Relaxed structures from a DFT study of one Sr atom on free-standing monolayer 1T-HfS2 with two S vacancies, one in each face and as close as they can be

They can include metastable forms and reference structures, such as a clean host or a free molecule. Learned potentials proposed many of the starting structures, and made any amorphous part.

A slab (Hf16S30Sr), relaxed in r2SCAN+rVV10:
47
Lattice="14.5334 0 0 -7.2667 12.5863 0 0 0 17" pbc="T T F"
S 0.817 2.634 6.357
S 4.696 2.715 6.369
S -4.58 11.983 6.359
S 2.738 5.765 6.499
S -0.911 12.082 6.504
S 11.78 2.62 6.575
S 8.224 2.651 6.625
S -0.973 5.759 6.559
S 6.407 5.803 6.622
S 9.976 5.763 6.614
S -2.769 8.872 6.56
S 0.887 8.909 6.563
S 8.157 8.898 6.574
S 4.546 8.969 6.646
S 2.768 12.046 6.648
Hf 2.801 1.621 7.424
Hf -0.925 1.679 7.884
Hf 0.896 4.759 7.9
Hf -6.279 10.95 7.884
Hf -2.703 10.99 7.905
Hf 6.398 1.603 7.976
Hf 4.584 4.748 7.971
Hf 2.69 7.815 7.987
Hf -0.928 7.86 8
Hf 0.842 11.015 7.99
Hf 9.986 1.57 8.079
Hf 8.192 4.734 8.137
Hf 11.773 4.752 8.061
Hf 9.999 7.826 8.06
Hf 6.349 7.869 8.077
Hf 4.336 10.898 8.22
S 4.359 0.587 9.269
S 2.686 3.495 9.265
S 11.971 0.516 9.388
S 0.895 6.764 9.42
S -0.965 9.984 9.423
S 6.429 10.115 9.387
S 8.139 0.529 9.481
S -0.776 3.545 9.456
S 6.315 3.652 9.485
S 10.022 3.662 9.539
S -2.702 6.835 9.515
S 4.523 6.791 9.478
S 8.178 6.854 9.538
S -4.589 10.145 9.456
S 2.627 9.911 9.573
Sr 1.823 1.076 10.643

A slab (Hf16S30Sr), relaxed in r2SCAN+rVV10:
47
Lattice="14.5334 0 0 -7.2667 12.5863 0 0 0 17" pbc="T T F"
S 0.877 2.629 6.328
S 4.668 2.698 6.447
S -4.594 12.002 6.413
S 11.747 2.631 6.518
S -0.956 5.765 6.504
S 2.774 5.787 6.481
S -2.761 8.884 6.549
S -0.901 12.093 6.525
S 8.199 2.628 6.632
S 6.415 5.801 6.606
S 9.966 5.761 6.578
S 0.906 8.92 6.57
S 8.157 8.908 6.588
S 4.565 8.971 6.645
S 2.785 12.041 6.639
Hf 2.803 1.606 7.563
Hf -0.918 1.678 7.753
Hf 0.918 4.757 7.85
Hf -6.25 10.918 7.93
Hf -2.69 11.001 7.932
Hf 6.384 1.594 8.043
Hf 4.595 4.744 7.982
Hf 11.778 4.731 8.003
Hf -0.918 7.846 7.964
Hf 2.697 7.808 7.979
Hf 10.017 7.802 8.038
Hf 0.845 11.01 7.995
Hf 9.991 1.578 8.066
Hf 8.196 4.721 8.117
Hf 6.359 7.845 8.082
Hf 4.342 10.894 8.215
S 12.02 0.527 9.343
S 4.349 0.56 9.318
S 2.696 3.561 9.318
S -0.8 3.542 9.405
S 0.894 6.749 9.401
S -0.95 9.96 9.429
S 6.432 10.101 9.408
S 8.159 0.515 9.481
S 6.321 3.656 9.504
S 10.05 3.652 9.526
S -2.693 6.811 9.463
S 4.517 6.802 9.468
S 8.191 6.837 9.531
S -4.569 10.062 9.45
S 2.635 9.904 9.569
Sr 1.081 1.683 10.672

A slab (Hf16S30Sr), relaxed in r2SCAN+rVV10:
47
Lattice="14.5334 0 0 -7.2667 12.5863 0 0 0 17" pbc="T T F"
S 0.9 2.614 6.381
S 11.707 2.611 6.447
S 8.113 8.837 6.445
S -4.554 12.062 6.381
S 4.601 2.657 6.477
S 9.942 5.743 6.524
S -0.949 5.754 6.493
S 2.757 5.768 6.496
S -2.759 8.893 6.493
S 0.909 8.919 6.52
S -0.895 12.093 6.498
S 8.153 2.631 6.598
S 6.354 5.747 6.597
S 4.56 8.972 6.596
S 2.78 12.054 6.598
Hf 2.792 1.614 7.722
Hf -0.964 1.714 7.698
Hf -6.266 10.9 7.696
Hf 0.905 4.75 7.893
Hf -0.936 7.854 7.923
Hf -2.703 11 7.897
Hf 6.36 1.567 8.034
Hf 9.931 1.589 8.007
Hf 4.535 4.728 8.033
Hf 11.757 4.748 7.952
Hf 2.688 7.826 7.958
Hf 6.339 7.809 8.005
Hf 9.988 7.815 7.951
Hf 0.854 11.006 7.962
Hf 8.166 4.716 8.085
Hf 4.375 10.919 8.134
S 4.403 0.523 9.339
S -0.852 3.529 9.338
S 2.651 3.557 9.335
S -4.641 10.089 9.339
S 11.959 0.556 9.37
S -2.724 6.822 9.415
S 0.877 6.782 9.38
S -0.958 9.958 9.381
S 6.458 10.078 9.366
S 8.163 0.506 9.468
S 6.331 3.658 9.496
S 10.025 3.664 9.467
S 4.517 6.821 9.466
S 8.182 6.855 9.465
S 2.673 9.937 9.52
Sr 7.231 12.558 10.619

A slab (Hf16S30Sr), relaxed in r2SCAN+rVV10:
47
Lattice="14.5334 0 0 -7.2667 12.5863 0 0 0 17" pbc="T T F"
Hf -4.569 9.915 6.45
S -4.23 12.321 6.581
S 7.953 8.631 6.747
S 4.717 2.802 7.029
S -2.562 8.787 7.003
S -0.678 12.156 7.051
S 9.981 5.687 7.201
S 6.306 5.801 7.244
S 0.932 8.945 7.241
S 8.253 2.692 7.294
S 2.605 5.729 7.312
S -0.912 5.634 7.354
S 4.439 9.161 7.394
S 11.734 2.61 7.497
S 2.853 12.119 7.536
Sr 7.405 11.565 7.586
S 0.627 1.976 7.816
Hf 3.069 1.629 8.265
Hf -2.541 11.123 8.346
Hf 6.444 1.608 8.635
Hf 9.945 7.787 8.551
Hf -0.939 7.896 8.633
Hf 6.305 7.951 8.646
Hf 4.553 4.789 8.711
Hf 8.099 4.778 8.736
Hf 2.658 7.842 8.686
Hf 0.858 11.031 8.71
Hf 11.684 4.85 8.844
Hf 0.854 4.744 8.88
Hf 9.815 1.629 8.955
S -4.814 10.25 8.972
Hf 13.161 1.861 9.221
Hf 4.279 10.945 9.251
S 4.466 0.511 9.908
S 6.464 10.109 9.95
S 2.763 3.493 9.987
S -1.009 10.005 10.017
S 6.32 3.679 10.134
S 4.537 6.859 10.12
S -2.783 6.959 10.126
S 8.158 6.952 10.084
S 0.861 6.821 10.194
S 8.012 0.5 10.261
S 9.873 3.801 10.28
S 2.485 9.831 10.368
S 11.618 0.529 10.55
S -0.999 3.879 10.454

A slab (Hf16S30Sr), relaxed in r2SCAN+rVV10:
47
Lattice="14.5334 0 0 -7.2667 12.5863 0 0 0 17" pbc="T T F"
S -4.159 12.296 6.449
S 8.095 8.645 6.577
S 4.768 2.825 6.719
S -2.688 8.887 6.736
S 10.002 5.742 6.843
S -0.738 12.149 6.766
S 8.258 2.657 6.882
S -0.91 5.695 6.948
S 6.344 5.789 6.885
S 0.939 8.936 6.897
S 11.739 2.677 7.022
S 2.703 5.764 6.95
S 4.52 9.101 7.011
S 2.82 12.115 7.041
S 0.724 2.095 7.284
Sr 7.907 11.337 7.427
Hf 3.104 1.693 7.954
Hf -2.687 11.076 8.011
Hf -0.952 7.923 8.241
Hf 9.878 7.983 8.166
Hf 6.475 1.653 8.305
Hf 8.168 4.776 8.332
Hf 2.752 7.856 8.335
Hf 6.454 7.941 8.302
Hf 0.836 11.028 8.3
Hf 0.902 4.78 8.438
Hf 4.647 4.835 8.407
Hf 11.664 4.926 8.433
Hf 9.868 1.654 8.505
Hf 13.241 1.868 8.631
Hf 4.299 11.005 8.666
S -4.563 10.256 9.478
S 4.522 0.557 9.574
S 2.761 3.555 9.643
S -0.985 10.018 9.678
S 8.095 0.508 9.843
S 6.366 3.67 9.815
S 8.199 6.722 9.83
S 0.884 6.834 9.781
S 4.586 6.89 9.813
S -2.812 7.006 9.76
S 6.364 10.14 9.813
S 9.971 3.743 9.888
S 2.586 9.901 9.926
S 11.72 0.562 10.011
S -0.957 3.834 9.957
Hf 8.289 8.983 10.551

A slab (Hf16S30Sr), relaxed in r2SCAN+rVV10:
47
Lattice="14.5334 0 0 -7.2667 12.5863 0 0 0 17" pbc="T T F"
Sr -0.12 0.367 6.256
S 11.723 2.052 6.486
S 4.655 2.738 7.38
S 1.002 2.755 7.412
S 8.104 2.814 7.364
S -0.957 12.02 7.438
S 2.705 5.789 7.615
S 0.868 8.808 7.563
S -2.841 8.862 7.589
S 2.898 11.967 7.612
S -4.888 12.074 7.649
S 6.359 5.815 7.652
S 4.565 8.892 7.677
S 8.052 8.967 7.709
S -1.145 5.476 7.831
S 10.056 5.743 7.855
Hf -1.369 2.784 8.247
Hf 10.021 1.795 8.424
Hf 2.95 1.758 8.688
S 13.522 0.086 8.946
Hf 6.437 1.555 8.901
Hf -2.738 10.991 8.943
Hf 0.846 10.966 8.879
Hf -0.997 7.81 9.02
Hf 4.561 4.799 9.076
Hf 8.125 4.784 9.133
Hf 2.64 7.785 9.101
Hf 4.453 10.769 9.138
Hf 0.947 4.735 9.158
Hf 9.948 7.899 9.168
Hf 6.326 7.772 9.257
Hf 8.071 10.795 9.264
Hf 11.649 4.896 9.689
S 8.365 0.587 10.124
S 4.494 0.582 10.258
S 9.859 3.409 10.437
S 2.737 3.504 10.426
S 6.323 3.567 10.436
S -0.939 10.021 10.379
S 0.843 6.838 10.53
S 2.636 9.97 10.519
S -0.898 3.611 10.586
S 4.441 6.759 10.607
S -4.558 10.093 10.579
S 8.16 6.775 10.658
S -2.746 7.111 10.744
S 6.26 9.88 10.704

A slab (Hf16S30Sr), relaxed in r2SCAN+rVV10:
47
Lattice="14.5334 0 0 -7.2667 12.5863 0 0 0 17" pbc="T T F"
Sr 12.551 0.053 6.307
S 8.209 8.694 6.967
S -4.371 12.076 6.967
S 4.662 2.643 7.129
S 6.362 5.587 7.129
S 10.034 5.613 7.247
S -2.61 8.805 7.18
S -0.791 12.036 7.247
S 8.232 2.544 7.337
S -0.884 5.641 7.346
S 2.683 5.748 7.328
S 0.993 8.892 7.345
S 11.791 2.531 7.438
S 2.758 12.057 7.437
S 0.681 2.272 7.656
S 4.693 9.221 7.657
Hf -5.882 10.694 8.151
Hf 2.984 1.628 8.442
Hf 6.402 7.548 8.441
Hf -4.386 7.669 8.614
Hf -2.515 10.911 8.614
Hf 4.524 4.685 8.736
Hf -0.859 7.794 8.724
Hf 6.461 1.5 8.763
Hf 8.252 4.6 8.763
Hf 0.887 4.659 8.813
Hf 2.728 7.85 8.812
Hf 11.8 4.67 8.866
Hf 0.91 10.979 8.865
Hf 9.921 1.57 8.994
S 6.684 11.83 8.963
Hf 13.276 1.739 9.243
Hf 4.185 11.167 9.242
S 4.442 0.454 10.021
S 8.148 6.872 10.02
S -4.592 9.949 9.978
S 2.786 3.49 10.112
S 4.691 6.789 10.111
S 6.35 3.632 10.154
S 0.946 6.752 10.22
S -2.709 6.855 10.218
S -0.97 9.866 10.218
S 8.034 0.488 10.351
S 9.914 3.745 10.352
S -0.913 3.8 10.472
S 2.573 9.837 10.471
S 11.565 0.621 10.693

A slab (Hf16S30Sr), relaxed in r2SCAN+rVV10:
47
Lattice="14.5334 0 0 -7.2667 12.5863 0 0 0 17" pbc="T T F"
S 0.997 2.798 6.452
S 11.673 2.815 6.548
S 4.773 2.773 6.633
S -0.963 5.945 6.72
S 2.826 5.908 6.736
S 8.192 2.676 6.805
S 9.896 5.902 6.874
S -2.832 9.008 6.912
S 0.919 8.964 6.866
S -0.942 12.097 6.88
S 6.371 5.887 6.982
S 2.861 11.952 7.017
S -4.719 12.052 7.048
S 4.59 8.985 7.094
Hf 2.913 1.776 7.75
Hf -0.927 2.128 7.781
Hf 0.949 4.91 8.045
S 8.061 9.303 8.027
Hf 9.993 1.645 8.12
Hf -2.78 4.906 8.155
Hf 6.408 1.629 8.314
Hf 4.548 4.784 8.289
Hf -0.92 7.972 8.262
Hf 0.842 11.049 8.289
Hf 8.159 4.77 8.365
Hf 2.652 7.819 8.365
Hf -4.449 7.882 8.445
Hf -2.772 11.11 8.353
Hf 6.17 7.77 8.655
Hf 4.322 10.753 8.737
S 12.514 0.453 9.189
Sr -6.447 11.963 9.415
S 2.61 3.599 9.465
S -0.864 3.742 9.501
S 4.376 0.746 9.606
S 10.108 3.619 9.646
S 8.266 0.62 9.689
S 0.806 6.795 9.706
S 6.319 3.677 9.759
S -2.652 6.798 9.798
S -0.91 10.035 9.756
S 8.203 6.622 9.995
S 4.344 6.675 9.95
S 2.481 9.913 9.972
S -4.185 10.024 10.251
S 5.978 9.833 10.422
Hf 8.23 8.923 10.549

A slab (Hf16S30Sr), relaxed in r2SCAN+rVV10:
47
Lattice="14.5334 0 0 -7.2667 12.5863 0 0 0 17" pbc="T T F"
S 1.417 2.827 6.491
S -4.492 12.004 6.79
S 11.323 2.582 6.907
S -2.743 8.785 6.948
S 4.748 2.725 7.015
Hf -0.903 3.141 6.994
S -0.958 5.595 6.962
S 9.848 5.7 7.014
S 2.915 5.856 6.965
S 8.145 8.799 7.005
S -0.826 12.064 7.011
S 0.939 8.872 7.076
S 8.106 2.616 7.223
S 6.369 5.797 7.197
S 4.545 9.046 7.274
S 2.758 12.003 7.256
Hf 2.882 1.587 8.047
Hf -6.044 10.825 8.255
Hf -2.626 10.911 8.304
Hf 1.157 4.756 8.355
Hf -0.926 7.71 8.371
Hf 11.569 4.674 8.504
Hf 10.014 7.716 8.483
Hf 0.809 10.923 8.535
Hf 6.361 1.558 8.632
Hf 4.581 4.747 8.606
Hf 2.709 7.779 8.565
Hf 6.357 7.886 8.573
Hf 9.912 1.542 8.679
Hf 8.126 4.705 8.686
Hf 4.226 10.943 8.915
S -0.84 3.427 9.434
S 4.361 0.426 9.745
S 2.663 3.426 9.816
S -4.507 9.97 9.841
S 6.535 10.376 9.773
S 0.859 6.744 9.879
S -2.722 6.797 9.903
S -0.999 9.846 9.868
S 4.552 6.835 10.045
S 8.169 6.882 10.024
S 8.053 0.431 10.052
S 6.296 3.636 10.11
S 9.935 3.651 10.108
S 11.606 0.476 10.19
S 2.545 9.837 10.185
Sr -0.165 0.81 10.509

A slab (Hf16S30Sr), relaxed in r2SCAN+rVV10:
47
Lattice="14.5334 0 0 -7.2667 12.5863 0 0 0 17" pbc="T T F"
Hf -0.953 3.668 6.451
S 1.299 2.758 6.578
S 11.462 2.567 6.749
S 4.796 2.678 7.028
S -0.928 5.969 7.005
S 2.932 5.915 7.051
S 8.187 2.556 7.245
S 9.928 5.793 7.202
S 0.957 8.914 7.242
S 6.47 5.795 7.294
S -0.99 11.971 7.313
S -2.831 8.973 7.355
S 2.9 11.845 7.396
S 8.14 8.849 7.499
S 4.666 8.991 7.536
Sr 13.725 0.628 7.585
S -5.236 12.138 7.813
Hf 2.955 1.838 8.263
Hf 1.107 4.819 8.346
Hf 10.049 1.481 8.647
Hf 11.726 4.71 8.553
Hf 4.625 4.771 8.635
Hf -0.884 7.821 8.636
Hf 6.435 1.542 8.713
Hf 8.197 4.619 8.738
Hf 2.728 7.807 8.711
Hf 0.867 10.962 8.688
Hf 10.055 7.686 8.846
Hf -2.716 10.945 8.883
S -0.786 3.287 8.973
Hf 6.329 7.68 8.955
Hf 8.203 10.462 9.22
Hf 4.363 10.814 9.251
S 2.687 3.606 9.907
S 11.997 0.537 9.951
S 4.416 0.639 9.984
S 0.906 6.704 10.018
S 8.219 0.494 10.122
S 6.357 3.628 10.135
S 10.109 3.583 10.088
S -2.62 6.689 10.127
S -0.915 9.915 10.197
S 8.239 6.646 10.282
S 4.45 6.682 10.262
S 2.503 9.817 10.369
S -4.396 9.776 10.454
S 6.279 9.791 10.549

A slab (Hf16S30Sr), relaxed in r2SCAN+rVV10:
47
Lattice="14.5334 0 0 -7.2667 12.5863 0 0 0 17" pbc="T T F"
Sr 6.333 10.864 6.307
S 1.021 2.784 6.967
S 11.649 2.784 6.966
S 4.636 2.738 7.129
S 8.035 2.737 7.129
S -0.931 5.945 7.179
S 2.778 5.905 7.246
S 9.893 5.905 7.246
S 6.336 5.879 7.336
S -2.809 9.022 7.345
S 0.946 9.022 7.346
S -0.931 12.057 7.328
S 4.568 8.968 7.438
S 8.101 8.968 7.436
S -4.943 12.062 7.657
S 3.081 12.062 7.658
Hf -0.932 2.166 8.151
Hf 2.919 1.792 8.441
Hf 9.752 1.791 8.442
Hf -2.803 4.976 8.613
Hf 0.94 4.976 8.613
Hf 6.336 1.596 8.736
Hf -0.932 7.968 8.723
Hf 4.546 4.868 8.762
Hf 8.125 4.868 8.762
Hf -2.773 11.046 8.813
Hf 0.91 11.046 8.813
Hf 2.711 7.907 8.866
Hf 9.959 7.907 8.865
Hf 6.335 7.828 8.993
S 6.335 12.481 8.962
Hf 4.511 10.648 9.244
Hf 8.159 10.648 9.242
S 2.63 3.642 10.019
S 10.041 3.642 10.019
S -0.932 3.657 9.977
S 4.431 0.69 10.111
S 8.24 0.69 10.112
S 6.335 3.705 10.153
S -2.67 6.835 10.217
S 0.806 6.834 10.218
S -0.931 10.051 10.22
S 4.455 6.735 10.352
S 8.216 6.735 10.351
S -4.417 9.918 10.471
S 2.554 9.917 10.472
S 6.336 9.726 10.693
